Relaxed structures from a DFT study of Mg on Si's site next to Mg on Si's site in SiO2 (P3221)

They can include metastable forms and reference structures, such as a clean host or a free molecule. Learned potentials proposed many of the starting structures, and made any amorphous part.

A periodic cell (Mg2O96Si46), relaxed in HSE06:
144
Lattice="-12.4556 4.3147 0 -2.4911 -12.9442 0 7.4733 4.3147 10.9336" pbc="T T T"
Si -6.109 -10.896 0.03
Si -8.763 -6.483 0.041
Si -3.785 -6.355 0.011
Si -6.14 -2.045 -0.001
O -7.183 2.475 0.619
O -9.699 -1.919 0.67
O -4.731 -1.765 0.723
O -12.199 2.511 0.71
O -4.589 -10.833 0.778
O -10.188 -6.671 0.765
O -5.018 -6.807 0.936
O -2.428 -6.329 0.869
Mg -2.255 -10.108 1.114
O -12.723 -6.081 1.106
O -7.582 -6.137 1.068
O -7.197 -2.557 1.106
O -2.244 -2.51 1.054
O -12.286 -2.345 1.05
O -9.677 1.851 1.097
O -1.906 0.739 1.218
O -4.715 1.755 1.157
Si -8.619 -2.298 1.812
Si -3.637 -2.237 1.806
Si -11.092 2.113 1.811
Si -6.169 2.06 1.796
Si -6.269 -6.566 1.906
Si -11.387 -6.51 1.865
Si -1.188 -6.428 1.893
O -6.675 0.732 2.547
O -1.487 0.752 2.547
O -6.564 -7.962 2.648
O -11.537 -7.919 2.643
O -9.076 -3.644 2.554
O -4.131 -3.559 2.574
O -11.498 0.776 2.606
O -3.086 -9.481 2.651
O -1.119 -5.061 2.742
O -1.284 -7.635 2.93
O -8.519 -1.099 2.882
O -3.442 -1.055 2.897
O 1.446 -1.008 2.882
O -6.05 3.261 2.862
O -10.966 -5.403 2.958
O -5.97 -5.397 2.969
Si -0.108 -4.181 3.627
Si -7.62 0.007 3.631
Si -2.562 0.055 3.637
Si -7.62 -8.631 3.66
Si -2.436 -8.515 3.688
Si -10.047 -4.304 3.66
Si -5.06 -4.28 3.683
Si -10.077 4.345 3.675
O -8.566 -7.49 4.285
O -10.98 -3.174 4.314
O -8.607 1.07 4.333
O -3.531 1.149 4.294
O 1.392 1.13 4.315
O -3.468 -7.448 4.354
O -6.032 -3.198 4.38
O -0.98 -3.047 4.372
O 0.679 -5.034 4.74
O -6.674 -0.679 4.746
O -9.147 -4.979 4.813
O -4.124 -4.949 4.81
O -1.589 -0.545 4.772
O -9.234 3.586 4.826
O -4.32 3.588 4.846
O -1.705 -9.286 4.926
Si -8.667 -6.376 5.447
Si 1.248 -6.367 5.439
Si -3.647 -6.336 5.493
Si -6.224 -2.04 5.485
Si -1.135 -1.916 5.502
Si -8.729 2.204 5.477
Si -3.737 2.235 5.475
Si 1.23 2.229 5.486
O -7.236 -6.139 6.135
O -7.279 2.423 6.142
O -4.818 -1.781 6.245
O -9.808 -1.721 6.162
O 2.671 2.387 6.183
O -2.331 2.548 6.192
O -2.263 -6.047 6.277
O 0.241 -1.713 6.305
O -4.748 -6.87 6.542
O -7.24 6.058 6.545
O 0.207 -6.895 6.551
O 2.685 -2.587 6.614
O -7.332 -2.467 6.565
O -2.264 -2.329 6.578
O -4.786 1.653 6.56
O 0.14 1.69 6.563
Si -6.166 -6.606 7.249
Si 3.789 1.974 7.249
Si -1.177 -6.614 7.322
Si -3.71 -2.35 7.262
Si -8.75 -2.204 7.283
Si -6.212 1.965 7.257
Si -1.259 2.034 7.277
Si 1.311 -2.264 7.389
O -4.025 -3.818 7.807
O -4.19 4.967 7.919
O -1.694 -7.989 7.983
O 3.22 -7.895 7.962
O -6.691 0.631 8.024
O 3.381 0.611 8
O -1.889 0.697 7.96
O 0.782 -3.609 8.098
O -6.055 3.155 8.33
O 3.891 3.162 8.324
O -6.016 -5.481 8.378
O 3.795 -5.361 8.398
O -1.042 3.131 8.432
O -0.926 -5.543 8.51
O 1.519 -1.145 8.527
O -3.655 -1.28 8.555
Si 2.401 -8.758 9.041
Si -5.055 -4.331 8.998
Si -5.013 4.16 9.032
Si 4.713 -4.255 9.134
Si -2.571 -0.161 9.114
Si -0.129 4.274 9.111
Si 0.006 -4.449 9.231
Si 2.444 0.011 9.161
O -5.839 -3.089 9.53
O 3.782 -3.057 9.692
O 1.488 1.147 9.785
O -1.087 5.365 9.799
O 1.455 -7.792 9.924
O -3.945 3.299 9.883
O -1.436 -0.913 9.953
O 5.929 3.361 9.951
O -5.86 5.127 9.993
O -4.108 -5.032 10.126
O -0.923 -3.486 10.126
Mg -5.187 -1.424 10.096
O -3.566 0.678 10.096
O 1.082 -5.19 10.21
O -6.922 -0.566 10.348
O 3.378 -0.573 10.342
O 0.812 3.629 10.253
Si -3.643 2.111 10.91
Si 6.363 2.13 10.887
Si -1.16 6.575 10.868

A periodic cell (Mg2O96Si46, charge -1, net moment 1 μB), relaxed in HSE06:
144
Lattice="-12.4556 4.3147 0 -2.4911 -12.9442 0 7.4733 4.3147 10.9336" pbc="T T T"
Si -3.688 -6.35 0.043
Si -11.134 -2.051 0.014
Si -1.165 -2.011 0.011
O -4.742 -10.312 0.218
O -7.144 -6.209 0.546
O -9.67 -1.834 0.643
O -7.184 2.461 0.63
O -2.228 -6.255 0.708
O -4.747 -1.793 0.697
O -12.205 2.518 0.741
O -11.963 -5.891 0.78
Mg -3.034 -10.321 0.896
O -7.208 -2.554 1.098
O -2.256 -2.492 1.108
O -9.687 1.885 1.133
O -4.669 1.857 1.14
O -9.556 -6.855 1.215
O -4.702 -6.828 1.196
O -12.163 -2.391 1.189
Si -6.175 -6.576 1.785
Si -8.628 -2.259 1.802
Si -3.682 -2.264 1.807
Si -6.118 2.08 1.78
Si -11.031 -6.524 1.851
Si -1.133 -6.409 1.886
O -1.007 0.598 1.914
Si -11.096 2.161 1.852
O -11.543 -7.911 2.53
O -6.653 -7.905 2.549
O -6.59 0.724 2.528
O -2.823 -9.714 2.623
O -9.115 -3.587 2.561
O -4.172 -3.602 2.551
O -1.981 1.08 2.644
O -1.097 -5.015 2.701
O -11.487 0.841 2.681
O -6.142 -5.332 2.821
O -8.489 -1.057 2.866
O -3.548 -1.096 2.927
O 1.455 -0.953 2.915
O -6.076 3.26 2.887
O -1.38 -7.552 2.955
O -10.836 -5.518 3.112
Si -7.629 -8.605 3.621
Si -2.396 -8.625 3.633
Si -5.141 -4.347 3.612
Si -0.111 -4.175 3.644
Si -7.545 0.016 3.611
Si -10.002 4.393 3.647
Si -10.003 -4.305 3.708
Si -2.752 0.025 3.728
O -3.627 -7.728 4.246
O -8.545 -7.479 4.316
O -8.482 1.096 4.348
O -6.008 -3.255 4.418
O -11.014 -3.239 4.357
O -1.006 -3.091 4.438
O 1.533 1.165 4.39
O -3.732 1.036 4.473
O -4.24 -5.182 4.647
O 0.676 -5.075 4.717
O -6.627 -0.724 4.714
O -1.646 -0.578 4.714
O -9.113 3.613 4.757
O -4.265 3.598 4.768
O -1.629 -9.254 4.936
O -9.029 -4.908 4.851
Si -3.739 -6.557 5.331
Si 1.223 -6.398 5.449
Si -8.643 -6.349 5.463
Si -6.211 -2.071 5.492
Si -1.161 -1.903 5.506
Si -8.687 2.237 5.469
Si -3.789 2.268 5.53
Si 1.293 2.271 5.532
O -2.303 -6.255 5.995
O -9.817 -1.769 6.14
O -7.215 -6.159 6.169
O -2.335 2.497 6.177
O -4.817 -1.776 6.264
O 0.225 -1.596 6.25
O -7.316 2.455 6.286
O 2.666 2.475 6.346
O -4.764 -7.016 6.491
O 2.635 -2.559 6.509
O -7.249 6.095 6.533
O 0.178 -6.872 6.579
O -7.336 -2.48 6.561
O -2.266 -2.28 6.617
O 0.15 1.719 6.552
O -4.812 1.836 6.697
Si -6.14 -6.679 7.248
Si -1.288 -6.602 7.192
Si -3.709 -2.291 7.314
Si -8.755 -2.192 7.279
Si 1.28 -2.228 7.307
Si -1.253 2.016 7.274
Si 3.831 2 7.336
Si -6.242 2.042 7.413
O -4.03 -3.757 7.855
O 0.684 -3.584 7.925
O -4.202 4.917 7.94
O -1.761 -7.92 7.99
O 3.23 -7.843 8.041
O 3.418 0.61 8.047
O -1.813 0.653 7.972
O -1.257 -5.329 8.18
O -6.638 0.677 8.174
O 3.794 -5.259 8.281
O -5.915 -5.56 8.363
O -1.078 3.148 8.409
O 1.536 -1.154 8.48
O 4.026 3.121 8.461
O -6.128 3.228 8.501
O -3.689 -1.193 8.578
Si -5.047 -4.355 9.014
Si -0.299 -4.316 8.986
Si 2.34 -8.613 9.149
Si -5.109 4.311 9.122
Si -0.164 4.286 9.106
Si 4.684 -4.27 9.183
Si -2.646 -0.038 9.162
Si 2.441 -0.014 9.167
O -5.936 -3.188 9.547
O -1.198 -3.193 9.723
O 3.764 -3.054 9.727
O 1.231 -7.653 9.794
O 1.464 1.119 9.77
O -1.122 5.343 9.847
O -5.984 5.457 9.834
O -3.621 1.026 9.887
O 0.528 -5.112 10.08
O -4.085 -5.03 10.142
Mg -5.318 -1.499 10.08
O -1.655 -0.704 10.232
O -4.124 3.601 10.186
O 0.801 3.605 10.207
O 5.827 3.675 10.253
O -7.036 -0.688 10.39
O 3.322 -0.602 10.386
Si 1.269 -6.362 10.804
Si -1.168 -2.1 10.911
Si 1.312 2.253 10.907
Si -1.163 6.574 10.899

A periodic cell (Mg2O96Si46, charge -2), relaxed in HSE06:
144
Lattice="-12.4556 4.3147 0 -2.4911 -12.9442 0 7.4733 4.3147 10.9336" pbc="T T T"
Si -6.113 -10.689 0.042
Si -11.233 -2.111 0.011
Si -8.746 2.262 0.026
O -11.372 -5.798 0.378
O -10.262 -6.765 0.497
O -4.682 -10.473 0.713
O -9.823 -1.858 0.749
O -4.828 -1.811 0.743
O -7.28 2.483 0.675
O -12.292 2.446 0.754
O -5.044 -6.763 0.909
O -2.466 -6.12 0.867
O -7.651 -6.13 0.955
O -7.316 -2.569 1.045
O -2.341 -2.571 1.066
O -12.343 -2.519 1.095
O -4.746 1.87 1.142
O -9.793 1.806 1.173
O -2.092 -11.014 1.37
Si -6.346 -6.548 1.819
Si -8.705 -2.295 1.826
Si -3.723 -2.263 1.832
Si -6.199 2.092 1.799
Si -3.566 -10.881 1.852
Si -1.291 -6.636 1.85
Si -11.237 1.96 1.877
Mg -11.317 -6.591 2.17
O -9.386 4.632 2.431
O -1.697 -8.031 2.527
O -11.691 0.514 2.459
O -6.635 0.727 2.531
O -1.664 0.69 2.521
O -6.664 -7.942 2.554
O -9.139 -3.638 2.578
O -4.207 -3.603 2.586
O -6.082 -5.4 2.916
O -8.493 -1.094 2.888
O -3.534 -1.095 2.925
O -6.126 3.283 2.888
O -3.707 -9.719 3.009
O -1.095 -5.529 3.028
O 1.209 -1.358 3.143
O -11.014 -5.349 3.462
Si -2.655 -8.69 3.643
Si -7.664 -8.601 3.633
Si -7.565 -0.005 3.625
Si -2.584 0.011 3.63
Si -10.242 4.147 3.639
Si -0.157 -4.376 3.656
Si -5.154 -4.325 3.675
Si -9.989 -4.243 3.837
O -3.497 -7.497 4.328
O -8.585 -7.448 4.282
O -1.075 -3.203 4.282
O -6.107 -3.251 4.396
O 1.344 0.997 4.383
O -8.514 1.063 4.364
O -3.535 1.1 4.357
O -10.724 -2.982 4.522
O -6.601 -0.707 4.707
O -1.729 -9.391 4.759
O -4.236 -5.043 4.789
O -1.66 -0.692 4.754
O -9.294 3.554 4.825
O -4.284 3.612 4.755
O -8.891 -4.852 4.885
O 0.759 -4.927 4.868
Si -1.166 -2.066 5.43
Si -3.712 2.275 5.444
Si -3.67 -6.389 5.472
Si -8.624 -6.325 5.456
Si -6.211 -2.063 5.489
Si -8.67 2.238 5.464
Si 1.248 2.185 5.452
Si 1.342 -6.227 5.629
O -7.175 -6.282 6.144
O -7.221 2.609 6.077
O -2.296 2.638 6.126
O -2.263 -6.065 6.191
O -4.777 -1.872 6.19
O 0.258 -1.844 6.163
O 2.645 2.48 6.197
O 2.641 -5.837 6.492
O -2.243 -2.528 6.532
O -7.254 6.18 6.533
O -4.694 -6.968 6.573
O 0.208 -6.835 6.615
O 2.778 -2.581 6.622
O -7.342 -2.415 6.568
O -4.762 1.795 6.572
O 0.163 1.775 6.583
Si -6.212 2.078 7.226
Si -1.262 2.099 7.245
Si -6.115 -6.691 7.28
Si -1.212 -6.549 7.316
Si -3.67 -2.352 7.269
Si 1.345 -2.274 7.28
Si 3.783 2.089 7.257
Si -8.659 -2.138 7.454
O -6.816 0.734 7.83
O -4.034 -3.781 7.901
O -1.86 0.744 7.86
O -1.752 -7.888 8.03
O 3.285 -7.871 8.036
O 0.862 -3.631 7.996
O 3.36 0.717 7.993
O -4.127 4.903 7.999
O -5.978 -5.525 8.349
O -1.031 -5.403 8.435
O -3.544 -1.181 8.379
O 1.481 -1.089 8.377
O -6.073 3.199 8.383
O -1.09 3.208 8.406
O 3.914 3.257 8.364
O 4.041 -5.423 8.649
Si -5.103 -4.329 9.029
Si -2.681 0.004 9.035
Si 2.365 -8.616 9.122
Si -0.05 -4.327 9.119
Si 2.388 0.045 9.084
Si -5.113 4.272 9.103
Si -0.185 4.326 9.134
Si -7.527 0.152 9.188
O -6.018 -3.18 9.518
O 3.847 -3.041 9.708
O 1.415 1.149 9.746
O -0.954 -3.192 9.805
O -3.589 1.085 9.798
O -6.043 5.394 9.79
O 1.41 -7.563 9.879
O -1.154 5.364 9.881
O -1.546 -0.6 10.025
O -4.206 -5.047 10.19
O 0.883 -5.02 10.228
O -4.211 3.58 10.239
O 0.779 3.635 10.231
O 5.774 3.576 10.211
O 3.293 -0.565 10.268
O -6.498 -0.17 10.307
Si -1.334 -1.987 10.785
Si 3.675 -2 10.911
Mg -5.944 -1.885 10.853
Si 6.245 2.216 10.925
Si 1.25 2.255 10.911

A periodic cell (Mg2O96Si46), relaxed in DD-r2SCAN (41.7% exact exchange):
144
Lattice="-12.2604 4.2471 0 -2.4521 -12.7414 0 7.3562 4.2471 10.7833" pbc="T T T"
Si -5.998 -10.712 0.031
Si -8.626 -6.349 0.045
O -9.47 -1.878 0.605
O -11.944 2.516 0.645
O -7.036 2.467 0.587
O -4.466 -10.737 0.728
O -4.597 -1.716 0.663
O -10.04 -6.528 0.763
O -2.332 -6.182 0.762
O -4.887 -6.687 0.943
Mg -2.299 -9.97 1.124
O -12.575 -6.002 1.094
O -7.437 -6.037 1.051
O -7.016 -2.519 1.129
O -2.142 -2.435 1.077
O -12.024 -2.237 1.08
O -9.482 1.801 1.114
O -1.918 0.661 1.182
O -4.604 1.738 1.175
Si -11.246 -6.425 1.839
Si -1.165 -6.348 1.841
Si -8.457 -2.288 1.779
Si -3.554 -2.195 1.776
Si -6.066 2.02 1.775
Si -10.911 2.051 1.775
Si -6.147 -6.48 1.889
O -8.973 -3.635 2.452
O -4.072 -3.522 2.492
O -11.402 0.702 2.471
O -6.599 0.688 2.468
O -1.45 0.676 2.475
O -6.463 -7.88 2.586
O -11.386 -7.848 2.566
O -3.152 -9.391 2.67
O -1.309 -7.632 2.748
O -1.171 -5.069 2.8
O -8.399 -1.133 2.883
O 1.412 -1.079 2.91
O -3.409 -1.046 2.891
O -5.981 3.181 2.869
O -10.851 -5.352 2.959
O -5.868 -5.349 2.977
Si -7.521 -8.484 3.617
Si -2.449 -8.391 3.616
Si -9.935 -4.225 3.59
Si -4.983 -4.193 3.628
Si -0.156 -4.114 3.568
Si -7.527 0.01 3.579
Si -2.532 0.077 3.59
Si -9.94 4.26 3.632
O -8.44 -7.306 4.18
O -3.397 -7.245 4.241
O -10.842 -3.056 4.183
O -8.506 1.092 4.235
O 1.34 1.132 4.214
O -3.48 1.203 4.186
O -5.952 -3.092 4.27
O -1.001 -2.943 4.255
O 0.66 -4.878 4.709
O -6.586 -0.613 4.718
O -9.043 -4.839 4.767
O -4.053 -4.793 4.782
O -1.593 -0.485 4.754
O -9.089 3.576 4.805
O -4.286 3.585 4.835
O -1.702 -9.105 4.862
Si 1.25 -6.22 5.341
Si -8.517 -6.224 5.359
Si -3.558 -6.183 5.414
Si -6.109 -1.976 5.405
Si -1.11 -1.863 5.423
Si -8.574 2.188 5.403
Si -3.658 2.238 5.4
Si 1.224 2.218 5.388
O -7.077 -5.991 6
O -9.59 -1.672 6.003
O -7.11 2.362 6.018
O 2.686 2.366 6.012
O -4.692 -1.749 6.123
O -2.242 2.541 6.069
O -2.17 -5.932 6.174
O 0.287 -1.69 6.167
O 0.268 -6.77 6.479
O -4.63 -6.742 6.463
O -7.17 -2.428 6.503
O -2.18 -2.31 6.527
O -4.651 1.619 6.5
O 0.192 1.679 6.503
O -7.073 5.981 6.481
O 2.696 -2.541 6.564
Si -6.057 -6.498 7.128
Si 3.738 1.93 7.117
Si -1.122 -6.524 7.224
Si -3.634 -2.326 7.168
Si -8.604 -2.179 7.159
Si -6.089 1.899 7.155
Si -1.217 2.009 7.173
Si 1.303 -2.239 7.283
O -3.983 -3.775 7.705
O -4.16 4.873 7.734
O -1.656 -7.899 7.839
O 3.12 -7.796 7.777
O 3.286 0.568 7.816
O -1.875 0.683 7.811
O -6.589 0.569 7.893
O 0.76 -3.581 7.955
O -5.97 3.062 8.244
O 3.783 3.076 8.224
O -5.941 -5.423 8.292
O 3.695 -5.303 8.297
O -1.037 3.075 8.345
O -0.901 -5.501 8.441
O 1.448 -1.138 8.432
O -3.602 -1.273 8.452
Si 2.323 -8.616 8.886
Si -5.021 -4.245 8.888
Si -4.945 4.104 8.883
Si 4.6 -4.184 9
Si -2.543 -0.141 8.98
Si 2.367 0.035 9.007
Si -0.137 4.231 8.985
Si 0.006 -4.376 9.116
O -5.811 -2.994 9.352
O 3.696 -2.954 9.495
O 1.444 1.197 9.597
O -1.072 5.361 9.609
O 1.395 -7.63 9.741
O -3.86 3.303 9.743
O -1.409 -0.844 9.835
O 5.82 3.348 9.801
O -5.776 5.084 9.819
O -3.536 0.703 9.938
O -0.925 -3.4 9.965
Mg -5.155 -1.359 9.963
O 1.084 -5.061 10.112
O -4.1 -4.887 10.054
O -6.878 -0.516 10.244
O 3.294 -0.506 10.196
O 0.772 3.632 10.161
Si 6.292 2.139 10.721
Si -1.135 6.512 10.724
Si 3.642 -1.965 10.758
Si -3.55 2.122 10.751
Si 1.333 2.272 10.779

A periodic cell (Mg2O96Si46, charge -1, net moment 1 μB), relaxed in DD-r2SCAN (41.7% exact exchange):
144
Lattice="-12.2604 4.2471 0 -2.4521 -12.7414 0 7.3562 4.2471 10.7833" pbc="T T T"
Si -8.492 -6.285 0.012
Si -3.616 -6.208 0.042
Si -10.927 -1.971 0.024
Si -1.133 -1.945 0.036
O -4.617 -10.184 0.184
O -6.996 -6.105 0.553
O -9.457 -1.788 0.616
O -7.044 2.453 0.62
O -2.145 -6.095 0.65
O -4.617 -1.752 0.679
O -11.964 2.526 0.71
O -11.762 -5.802 0.778
Mg -2.96 -10.178 0.944
O -7.039 -2.521 1.137
O -9.5 1.815 1.149
O -9.381 -6.739 1.249
O -4.579 -6.709 1.214
O -2.161 -2.432 1.173
O -11.922 -2.301 1.213
O -4.567 1.835 1.167
Si -6.053 -6.504 1.786
Si -8.472 -2.252 1.794
Si -3.612 -2.259 1.814
Si -6.019 2.035 1.777
Si -10.913 2.08 1.834
Si -10.861 -6.447 1.853
Si -1.115 -6.355 1.852
O -0.889 0.536 1.974
O -11.386 -7.84 2.478
O -6.549 -7.843 2.493
O -9.004 -3.585 2.488
O -4.122 -3.62 2.466
O 0.865 -3.509 2.546
O -6.516 0.674 2.469
O -2.029 0.91 2.456
O -2.962 -9.673 2.719
O -1.408 -7.614 2.74
O -1.145 -5.074 2.813
O -6.051 -5.316 2.867
O -8.369 -1.098 2.896
O -5.998 3.168 2.916
O -3.55 -1.167 2.997
O 1.455 -1.052 2.968
O -10.707 -5.47 3.129
Si -7.518 -8.473 3.596
Si -2.421 -8.53 3.592
Si -5.066 -4.282 3.583
Si -0.145 -4.135 3.613
Si -7.45 0.015 3.584
Si -9.848 4.295 3.628
Si -9.88 -4.238 3.666
Si -2.737 0.01 3.676
O -3.555 -7.528 4.184
O -8.41 -7.317 4.243
O -10.862 -3.136 4.27
O -5.919 -3.146 4.315
O -1.012 -3.003 4.34
O -8.383 1.115 4.269
O 1.489 1.153 4.31
O -3.684 1.064 4.378
O -4.164 -5.027 4.665
O 0.691 -4.923 4.719
O -6.539 -0.657 4.718
O -1.625 -0.52 4.679
O -8.91 -4.79 4.822
O -8.947 3.603 4.767
O -4.205 3.583 4.77
O -1.605 -9.084 4.883
Si -3.632 -6.399 5.298
Si 1.249 -6.259 5.391
Si -8.468 -6.214 5.4
Si -6.083 -2.012 5.431
Si -1.118 -1.846 5.429
Si -8.515 2.215 5.424
Si -3.693 2.248 5.47
Si 1.312 2.252 5.455
O -2.183 -6.131 5.914
O -7.018 -6.03 6.036
O -9.578 -1.74 6.028
O 0.286 -1.575 6.122
O -2.226 2.455 6.063
O -4.677 -1.74 6.158
O -7.12 2.376 6.183
O 2.719 2.446 6.186
O -4.607 -6.873 6.478
O 0.255 -6.74 6.547
O -7.151 -2.46 6.523
O 2.661 -2.514 6.496
O 0.232 1.711 6.526
O -7.041 6.015 6.518
O -2.168 -2.244 6.57
O -4.652 1.791 6.668
Si -1.217 -6.513 7.126
Si -6.012 -6.554 7.162
Si -3.613 -2.255 7.234
Si -8.576 -2.181 7.198
Si 1.277 -2.201 7.223
Si -1.19 1.982 7.189
Si 3.807 1.96 7.238
Si -6.093 1.979 7.34
O -3.966 -3.7 7.773
O 0.655 -3.545 7.81
O -4.155 4.851 7.808
O -1.707 -7.847 7.858
O 3.163 -7.753 7.919
O -1.758 0.628 7.86
O 3.345 0.576 7.899
O -6.505 0.629 8.092
O -1.232 -5.294 8.161
O 3.746 -5.21 8.218
O -5.852 -5.458 8.295
O -1.072 3.091 8.336
O 1.467 -1.137 8.401
O 3.929 3.048 8.389
O -6.024 3.159 8.42
O -3.615 -1.171 8.488
Si -5.001 -4.246 8.924
Si -0.3 -4.234 8.905
Si 2.267 -8.466 9.04
Si 2.375 0.01 9.039
Si -0.164 4.238 8.995
Si -5.035 4.269 9.005
Si 4.603 -4.197 9.099
Si -2.593 -0.015 9.056
O -5.88 -3.059 9.394
O 1.166 -7.484 9.636
O -1.196 -3.099 9.596
O 3.695 -2.962 9.576
O 1.431 1.168 9.61
O -3.567 1.056 9.744
O -1.1 5.342 9.662
O -5.908 5.41 9.699
Mg -5.231 -1.398 9.946
O 0.541 -4.956 10.026
O -4.078 -4.884 10.087
O -4.04 3.609 10.072
O 0.761 3.604 10.14
O -1.627 -0.644 10.152
O 5.692 3.658 10.168
O 5.331 -4.857 10.337
O 3.245 -0.543 10.266
Si 1.263 -6.24 10.68
Si 1.313 2.253 10.78
Si -1.14 6.509 10.765

A periodic cell (Mg2O96Si46, charge -2), relaxed in DD-r2SCAN (41.7% exact exchange):
144
Lattice="-12.2604 4.2471 0 -2.4521 -12.7414 0 7.3562 4.2471 10.7833" pbc="T T T"
Si -6.106 -2.01 0.002
Si -8.55 2.273 0.039
Si -5.91 -10.502 0.09
O -11.312 -5.697 0.342
O -10.229 -6.604 0.609
O -7.062 2.462 0.626
O -4.436 -10.352 0.693
O -9.598 -1.81 0.665
O -4.69 -1.777 0.706
O -12.005 2.389 0.708
O -2.448 -6.065 0.844
O -5.011 -6.683 0.863
O -7.6 -6.055 1.034
O -2.226 -2.569 1.027
O -12.12 -2.398 1.025
O -7.147 -2.564 1.083
O -9.538 1.787 1.211
O -4.554 1.83 1.197
O -1.805 -10.741 1.429
Si -3.328 -10.701 1.845
Si -6.271 -6.481 1.815
Si -1.244 -6.523 1.795
Si -8.569 -2.307 1.789
Si -3.594 -2.234 1.781
Si -6.04 2.02 1.774
Si -10.994 1.919 1.862
Mg -11.9 -6.376 2.097
O -11.466 0.484 2.414
O -6.55 0.648 2.421
O -9.214 4.55 2.415
O -6.552 -7.879 2.527
O -1.567 -7.92 2.489
O -9.107 -3.64 2.455
O -4.111 -3.541 2.538
O -1.424 0.662 2.498
O -3.36 -1.056 2.836
O -5.94 -5.363 2.908
O -8.381 -1.149 2.888
O -6.003 3.133 2.923
O -3.543 -9.562 2.982
O -1.09 -5.428 2.97
O 1.202 -1.352 3.13
O -11.075 -5.266 3.305
Si -7.54 -8.505 3.618
Si -2.538 -8.504 3.615
Si -0.154 -4.293 3.594
Si -5.055 -4.245 3.62
Si -7.466 -0.021 3.551
Si -2.433 0.035 3.558
Si -10.054 4.076 3.617
Si -10.003 -4.228 3.68
O -8.446 -7.358 4.249
O -3.375 -7.288 4.219
O -1.058 -3.107 4.179
O -3.391 1.143 4.212
O -6.029 -3.171 4.284
O -8.398 1.07 4.256
O 1.36 1.057 4.282
O -10.676 -2.933 4.358
O -8.926 -4.814 4.746
O -6.498 -0.655 4.656
O -1.599 -0.643 4.745
O -1.67 -9.177 4.773
O -4.132 -4.885 4.762
O 0.715 -4.823 4.831
O -9.175 3.51 4.843
O -4.181 3.578 4.753
Si -8.49 -6.206 5.363
Si -3.558 -6.234 5.398
Si -6.083 -2.012 5.392
Si -1.105 -2.028 5.366
Si -8.519 2.187 5.403
Si -3.589 2.233 5.367
Si 1.297 2.188 5.403
Si 1.32 -6.142 5.51
O -7.022 -6.049 5.983
O -4.63 -1.856 6.032
O -7.056 2.542 5.956
O -2.173 -5.945 6.142
O 0.322 -1.845 6.065
O 2.703 2.455 6.104
O -2.182 2.562 6.051
O 2.672 -5.793 6.279
O -4.591 -6.855 6.444
O -2.145 -2.515 6.477
O -7.146 -2.376 6.513
O -4.628 1.697 6.468
O 0.255 1.744 6.543
O -7.044 6.08 6.527
O 0.265 -6.728 6.573
O 2.785 -2.592 6.579
Si -6.018 -6.585 7.107
Si -3.588 -2.344 7.15
Si -6.074 1.992 7.097
Si 1.354 -2.273 7.216
Si -1.179 2.025 7.178
Si 3.783 2.039 7.194
Si -1.15 -6.467 7.262
Si -8.504 -2.128 7.313
O -6.723 0.665 7.666
O -4.13 4.789 7.712
O -4.001 -3.752 7.768
O -1.769 0.663 7.751
O -1.707 -7.819 7.908
O 3.238 -7.782 7.876
O 0.815 -3.583 7.947
O 3.325 0.67 7.877
O -5.871 -5.532 8.272
O -3.509 -1.192 8.265
O 1.46 -1.086 8.293
O -5.957 3.071 8.28
O -1.064 3.113 8.349
O 3.867 3.169 8.326
O -0.982 -5.385 8.427
O 3.902 -5.339 8.511
Si -5.05 -4.292 8.898
Si -2.637 -0.021 8.913
Si -5.019 4.204 8.901
Si 2.36 -8.478 9.01
Si 2.337 0.064 8.971
Si -7.495 0.183 9.009
Si -0.183 4.26 9.034
Si -0.059 -4.265 9.096
O -6.017 -3.165 9.313
O 3.726 -2.913 9.486
O -3.54 1.099 9.598
O 1.377 1.193 9.575
O -5.915 5.34 9.579
O 1.446 -7.398 9.748
O -1.126 5.345 9.713
O -1.004 -3.181 9.78
O -1.571 -0.616 9.948
O -4.064 3.594 10.024
O -4.153 -4.911 10.095
O 5.746 3.559 10.1
O 0.928 -4.9 10.186
O 3.208 -0.496 10.188
O -6.507 -0.105 10.16
O 0.746 3.623 10.174
Mg -5.856 -1.795 10.518
Si 3.581 -1.951 10.749
Si -3.653 2.221 10.732
Si 6.22 2.183 10.748
Si -1.424 -1.981 10.751
